DFT results

Sc4CPSe2 (#10) was studied in DFT (r2SCAN), where its R(450 nm) equals 36 %, its R(550 nm) equals 38 %, its R(633 nm) equals 36 % and its R(650 nm) equals 35 %.

Within DFT (r2SCAN), TaFe4Co (#216) is found to have a Ta 5d contribution to N(EF) in states per eV per Ta atom of 0.81, a Fe 3d contribution to N(EF) in states per eV per Fe atom of 0.84 and a Co 3d contribution to N(EF) in states per eV per Co atom of 2.08.

BaSrAl4O8 (#162) was studied in r2SCAN shifted to the HSE06 gap, where its ordinary refractive index at 589 nm equals 1.70 and its refractive index at 589 nm for light polarized along c equals 1.69.

K3(CO3)F (#167) was studied in DFT (r2SCAN), where its number of 2p electrons per fluorine atom in filled states equals 5.8 and its DOS-weighted average of E − E_VBM over occupied F 2p states equals -2.88 eV.

Tl3PuCl6 (P21/c) was studied in r2SCAN+U, where its magnetization equals 0.18 T.

CaAg2In (#194) was studied in DFT (r2SCAN), where its ρ × λ (worst axis) equals 16.7 ×10⁻¹⁶ Ω m².

Sr2MgPd3Ge4 (P-4m2) was studied in DFT (r2SCAN), where its plasma frequency equals 4.79 eV, its root-mean-square Fermi velocity equals 6.12 ×10⁵ m/s, its interconnect figure of merit ρλ equals 13.8 ×10⁻¹⁶ Ω m², its smallest principal plasma frequency equals 3.43 eV, its largest principal plasma frequency equals 5.34 eV and its electrical resistivity times electron mean free path (ρ·λ) for transport along the best axis equals 11.1 ×10⁻¹⁶ Ω m².

Within hybrid DFT (HSE06), C22H16O (#2) is found to have a computed energy gap of 2.72 eV.

La6PtP2S3 (C2/m) was studied in r2SCAN+rVV10, where its ⟨q_Bader⟩(La) equals 1.64 e, its ⟨q_Bader⟩(Pt) equals -1.75 e, its ⟨q_Bader⟩(P) equals -1.82 e and its ⟨q_Bader⟩(S) equals -1.48 e.

Within hybrid DFT (HSE06), Ce2CS (R-3m) is found to have a computed minimum direct band gap of 0.09 eV.

Zr3NiIr2ZnGa2 (#38) was studied in DFT (r2SCAN), where its shortest Ni–Ga distance equals 2.46 angstrom, its shortest Ni–Zn distance equals 2.52 angstrom, its shortest Ir–Ga distance equals 2.70 angstrom and its shortest Zr–Ir distance equals 2.76 angstrom.

Within DFT (r2SCAN), Ca2Pd6Sb3 (#189) is found to have a number of 4d electrons per palladium atom in filled states of 9.4, an occupied Pd 4d band centre relative to EF of -2.94 eV, a number of 5s electrons per antimony atom in filled states of 1.6, an occupied Sb 5s band centre relative to EF of -10.10 eV, a number of 5p electrons per antimony atom in filled states of 3.7 and an occupied Sb 5p band centre relative to EF of -3.59 eV.

Within DFT (r2SCAN), La(BH4)3 (#226) is found to have an energy above hull (E_hull) of 0.0 meV per atom, a cohesive energy per atom of 3.50 eV atom⁻¹ and a D_calc of 1.53 g/cc.

Within r2SCAN+rVV10, CuPtCl6 (C2/m) is found to have a ΔEf of -0.69 eV atom⁻¹.

K3Sb2(NO3)2F7 (C2/m) was studied in DFT (r2SCAN), where its density of states effective mass for electrons equals 10 m₀, its effective density of states at the conduction band edge at 300 K equals 8.5e+20 cm^-3, its energy distance from the lowest conduction band to the next equals 0.59 eV, its effective hole mass equals 20 m₀, its hole DOS mass mdh equals 13 m₀ and its Nv at 300 K equals 1.2e+21 cm^-3.

Within r2SCAN+rVV10, RbAgPb2Br6 (#146) is found to have a number of 6p electrons per lead atom in filled states of 1.4, a number of 4p electrons per bromine atom in filled states of 5.5 and a DOS-weighted average of E − E_VBM over occupied Br 4p states of -1.99 eV.